Calculated properties

Crystal	Symmetry	Case	Theory	Remark	Result
cubic STO	-	+1% biaxial strain in the (111) plane	PET-MAD-S 1.6 (machine-learned potential)	-	energy relative to the unstrained structure 2.667 meV atom⁻¹; mean in-plane stress σ∥ (positive = tensile) 3.544 GPa
ZrSnS₄	P2/m, #10	-	vdW-DF	without LO-TO splitting	maximum zone-center phonon frequency (no LO-TO splitting) 310 cm-1
Nb₂CrSi₆	C222, #21	-	MACE-MPA-0 (machine-learned potential)	-	lowest zone-center optical phonon frequency (negative if imaginary) 168.9 cm-1
WMo₂	Fmmm, #69	-0.75% biaxial strain in the (001) plane	PBE	without LO-TO splitting	maximum zone-center phonon frequency (no LO-TO splitting) 232 cm-1
PbSi₂Ge₃	Cm, #8	-	PET-OMAD-S (machine-learned potential)	without LO-TO splitting	maximum zone-center phonon frequency (no LO-TO splitting) 375 cm-1
Na₃PdMnO₄	Cmcm, #63	-	PBE+U	-	largest local spin magnetic moment μ_spin 3.790 Bohr magnetons
GaAl₂Sb₃	P3m1, #156	-	PBEsol	-	a-axis lattice constant 4.350 Å; c-axis lattice parameter 10.65 Å; crystallographic density Dx 4.653 g/cc; mean nearest-neighbour (NN) spacing 2.659 Å
La₃AlC	Pm3̄m, #221	+3% biaxial strain in the (001) plane	r²SCAN	-	electronic density of states near the Fermi level (within about 0.2 eV) 0.595 states/eV per atom
TaWMo₄P₆	Pmm2, #25	+1.6% biaxial strain in the (010) plane	PET-MAD-S 1.6 (machine-learned potential)	-	cell volume per atom 15 Å3/atom
Mn₃Co₃GaGe	P4mm, #99	-	LDA	-	magnetic moment per atom 1.3 μB/atom
KCuVN₂	P4̄m2, #115	-1.5% biaxial strain in the (001) plane, other dimensions held	SevenNet-0 (machine-learned potential)	-	energy relative to the unstrained structure 3.262 meV atom⁻¹; mean in-plane stress σ∥ (positive = tensile) -2.436 GPa
Ga₂PBi	R3m, #160	-1% uniaxial strain along [0001]	PBE	-	cell volume per atom 27 Å3/atom